{"compound": "RhAl", "space_group": "Pm-3m", "system": "free-standing 1.12 nm thick (111) film, 13 atomic layers, both faces Al-terminated", "method": "DFT-r2SCAN", "relaxed interlayer spacing (layers 1 and 2 from the top) [Å]": 0.850, "relaxed interlayer spacing (layers 2 and 3 from the top) [Å]": 0.658, "relaxed interlayer spacing (layers 3 and 4 from the top) [Å]": 1.041}
{"compound": "ordered In0.75Al0.25As", "space_group": "P-43m, No. 215", "system": "Ga_Al center, chemically ordered alloy", "method": "r²SCAN+rVV10", "Bader charge of the Ga atom (defect charge 0) [e]": 0.78}
{"compound": "low quartz (silicon dioxide)", "system": "Ir_i center, total spin moment of 2 μB in the +1 charge state and 1 μB in the 0 charge state, with a metastable structure in the +1 charge state", "method": "DFT-HSE06", "transition level above valence band (+1/0) [eV]": 4.02, "transition level below conduction band (+1/0) [eV]": 3.80}
{"compound": "stepped Mo(321) with one Mo atom at a depth of 4.0 Å replaced by Mg", "method": "BEEF-vdW on rescaled rev-vdW-DF2 geometries", "remark": "the same calculation in rev-vdW-DF2 missed its lab check on pure metals", "substitution energy (Mg taken from solid Mg, Mo returned to solid Mo) [eV]": 0.78}
{"compound": "a-Al2O3 with a surface OH coverage of 7.2 per nm²", "system": "reaction MoCl5 → MoCl4* + Cl* at a full inhibitor layer of hexafluoroacetylacetone (enol) (bound by Hhfac + OH* → C5HO2F6* + H2O; 2.7 per nm²), 1.11 nm² supercell", "method": "rev-vdW-DF2//r²SCAN+rVV10", "remark": "not checked against measurements; an unconfirmed saddle; one patch of a glass that a learned potential made; the slab has a lower form", "transition-state energy (relative to the separated reactants) [eV]": 1.72, "activation barrier (from the adsorbed state) [eV]": 2.13, "shift of the transition-state energy by the inhibitor (inhibited less uninhibited surface, each at its best site) [eV]": 3.13}
{"compound": "amorphous InGaZnO4 (cooled at 3 K/ps)", "system": "O atom (bonded to 1 Ga and 2 Zn at 1.85 to 1.93 Å), defect-free, quenched sample 2", "method": "LAK on r²SCAN geometries", "remark": "such values missed their lab check; a learned potential made the glass", "quadrupole coupling C_Q of ¹⁷O [MHz]": 3.66}
{"compound": "a-HfO2 with a surface OH coverage of 6.7 per nm²", "system": "tricarbonyl(trimethylenemethane)ruthenium adsorbed on a full inhibitor layer of (dimethylamino)trimethylsilane (bound by SiMe3(NMe2) + H* → SiC3H9* + C2H7N; 2.5 per nm²), less one molecule per cell,, supercell area 1.19 nm², p_gas = 10 Pa", "method": "transition-state theory on optB88-vdW//r²SCAN+rVV10", "remark": "not checked against measurements; one patch of a glass that a learned potential made; with estimated vibrations", "log10 of the equilibrium fractional coverage by the intact molecule, ignoring reactions (250 °C)": -5.2}
{"compound": "amorphous mixed oxide of indium, gallium and zinc in the atomic proportions 1:1:2", "system": "H atom (neighbours Zn at 1.69 Å (which has 3 O), In at 1.80 Å (4 O); nearest O at 2.59 and 2.70 Å) at an O vacancy holding two H (charge 0; as two H on metals; the missing O was bonded to 3 In and 1 Zn; nearest metals In at 2.1 Å, Zn at 2.3 Å, In at 2.5 Å, In at 2.6 Å and Zn at 3.4 Å)", "method": "DFT-r2SCAN", "remark": "such values missed their lab check, which had only other elements; a learned potential made the glass; includes a lasting rearrangement of the glass", "quadrupole coupling C_Q of ²H [MHz]": 0.061, "field-gradient asymmetry η": 0.48}
{"compound": "O vacancy near the amorphous HfO2/amorphous SiO2 interface", "system": "a-HfO2 side, 5.5 Å from interface 1, site with 3 Hf nearest neighbors", "method": "TASK", "remark": "one site in one model; the same calculation in HSE06 missed its lab check", "transition level above valence band of amorphous HfO2 (+1/0) [eV]": 4.10}
{"compound": "unsupported 5-cation-layer ZrO2 (101) slab cleaved from the tetragonal P42/nmc phase", "system": "orientation referred to a 3.6 Å × 3.6 Å × 5.2 Å cell, in-plane strain εxx = εyy = +3%, uncovered faces", "method": "r²SCAN on r²SCAN+rVV10 geometries", "remark": "not checked against measurements", "energy of the equally strained crystal that it was cut from relative to the bulk monoclinic (P21/c) phase without strain [meV per cation]": 110.5}
{"compound": "H-covered Si(110)", "system": "neutral N atom on Si's site, 1.25 nm² surface cell", "method": "rev-vdW-DF2//r²SCAN+rVV10", "remark": "r2SCAN+rVV10 missed its lab check", "segregation energy from the sixth atomic layer to the top atomic layer, with that site's H gone to the gas as ½ H2 (negative if favourable) [eV]": -1.88}
{"compound": "Cl on O's site in amorphous Ga-Zn oxide (Ga:Zn = 1:1)", "system": "at an O site originally bonded to Ga at 1.83 Å, Ga at 1.88 Å, Zn at 1.99 Å", "method": "HSE06 (relaxed in HSE06)", "remark": "a learned potential made the glass; not checked against measurements; one site in one model; includes a lasting rearrangement of the glass", "reaction energy of filling the O vacancy (negative if favourable) (from ½Cl2, charge 0 when empty and +1 when filled, Fermi level at the conduction band minimum) [eV]": -1.53, "reaction energy of filling the O vacancy (negative if favourable) (from ½Cl2, charge +2 when empty and +1 when filled, Fermi level at the conduction band minimum) [eV]": -2.95}
{"compound": "bare W(110)", "system": "reaction Si(OH)(OtBu)3 → Si(OtBu)3* + OH* (Si(OH)(OtBu)3 = tris(tert-butoxy)(hydroxy)silane), 1.13 nm² cell, gas at 10 Pa", "method": "transition-state theory on rev-vdW-DF2//r²SCAN+rVV10", "remark": "this method missed its lab check on sticking probabilities; crowded by its periodic images; the adsorbed molecule has a nearly broken bond; the product can fall back, so it assumes a further step that takes 1 s; the saddle may be that of another motion", "log10 of the net rate per site in s⁻¹, ignoring competing reactions (150 °C)": 4.2, "log10 of the net rate per site in s⁻¹, ignoring competing reactions (250 °C)": 4.0, "log10 of the net rate per site in s⁻¹, ignoring competing reactions (350 °C)": 1.0, "log10 of the net rate per site in s⁻¹, ignoring competing reactions (450 °C)": -1.4}
{"compound": "gaseous Co(CO)(NO)(NCMe)", "system": "name: (acetonitrile)(carbonyl)(nitrosyl)cobalt", "method": "ωB97M-V//ωB97X-D3(BJ)", "remark": "not checked against measurements; spin-contaminated; the ion is at best metastable", "adiabatic electron affinity [eV]": 0.25, "anion vertical detachment energy [eV]": 0.48}
{"compound": "two-layer HfS2 with antiparallel alignment and atomic planes ordered AbC AcB from bottom to top", "system": "site order bottom to top, uppercase = anion, E_ext = D/ε0 along +z (up), fixed ions", "method": "rev-vdW-DF2", "remark": "not checked against measurements", "calculated band gap at 2 V/nm [eV]": 0.982}
{"compound": "clean Si(001)-2×1", "system": "reaction GeCl2(g) → GeCl2* (addition to dangling bonds; the Ge atom bridges the two sites) at the two atoms of one dimer (bare Si and bare Si), 2.36 nm² cell", "method": "rev-vdW-DF2//r²SCAN+rVV10", "remark": "not checked against measurements; other bonds change too", "reaction energy (from the separated reactants to the product) [eV]": -2.04}
{"compound": "clean (0001) facet of Ru", "system": "reaction Hf(NMe2)4 → Hf(NMe2)3* + NMe2* (Hf(NMe2)4 = tetrakis(dimethylamido)hafnium) at a full inhibitor layer of butanethiol (bound by BuSH → C4H9S* + ½ H2; 5.7 per nm²), less one molecule per cell,, 1.57 nm² supercell", "method": "optB88-vdW//r²SCAN+rVV10", "remark": "not checked against measurements; from a constrained structure, not a true saddle", "transition-state energy (relative to the separated reactants) [eV]": 4.19, "activation barrier (from the adsorbed state) [eV]": 5.12, "shift of the transition-state energy by the inhibitor (inhibited less uninhibited surface, each at its best site) [eV]": 6.75}
{"compound": "the gas-phase ion-pair formation e⁻ + OsO2Cl2 → OsOCl2⁺ + O⁻ + e⁻", "method": "ωB97M-V//ωB97X-D3(BJ)", "remark": "not checked against measurements", "thermochemical threshold energy at 0 K [eV]": 12.27}
{"compound": "TiSi2(001) (Strukturbericht C54, clean surface)", "system": "surface Ti atom (bonded to H and 8 Si, and to C and Al of the adsorbate; 0.1 Å above the adsorbate-free surface's top heavy atom) beside intact adsorbed AlMe2(OiPr), areal coverage of 0.64 per square nanometer", "method": "r²SCAN on r²SCAN+rVV10 geometries", "remark": "the thin slab distorts; the surface is metastable, as it has a lower form; a bond of the surface opens", "Bader charge of Ti (ground state) [e]": 1.29, "Bader charge of Ti (with the core hole, counting its charge) [e]": 0.90}
{"compound": "the reaction CH3NCH2* + O* → CH3NCH* + OH* on Cu(111)", "method": "r²SCAN+rVV10//rev-vdW-DF2", "remark": "the same calculation in rev-vdW-DF2 missed its lab check; a lower minimum lies just before the saddle", "activation barrier from the separately adsorbed reactants [eV]": 0.76}
{"compound": "gas-phase ion-pair formation e⁻ + PH2(NMe2) → PH2⁻ + NMe2⁺ + e⁻", "method": "r²SCAN-D4//ωB97X-D3(BJ)", "remark": "not checked against measurements; a ground state's spin is unsure; the ion is taken intact, though it has a lower isomer", "thermochemical threshold energy at 0 K [eV]": 9.96}
{"compound": "β-Ga2O3:Zr (C2/m, [Zr] = 6.3×10²⁰ cm⁻³, on 1.67% of Ga sites)", "system": "charge-neutral periodic doping, site bonded to 6 oxygen atoms, cell fixed to the undoped r2SCAN lattice, no spin-orbit interaction", "method": "TASK on r²SCAN geometries", "remark": "the same calculation in HSE06 missed its lab check", "optical effective mass along a (undoped host with as many electrons in rigid bands) [m_e]": 0.421, "optical effective mass along b (undoped host with as many electrons in rigid bands) [m_e]": 0.403, "optical effective mass normal to a and b (undoped host with as many electrons in rigid bands) [m_e]": 0.396}
{"compound": "gas-phase reaction ZrEt(OMe)3 → Zr(OMe)3 + Et", "method": "CCSD(T)//PBE0-D3(BJ)", "remark": "not checked against measurements", "bond dissociation enthalpy at 298 K [kJ/mol]": 275.0}
{"compound": "amorphous form of Ga2O3", "system": "Ga atom (bonded to 4 O at 1.83 to 1.86 Å), quenched sample no. 3, free of defects", "method": "DFT-r2SCAN", "remark": "such values missed their lab check; a learned potential made the glass", "quadrupole coupling C_Q of ⁷¹Ga [MHz]": 28.0, "field-gradient asymmetry η": 0.33}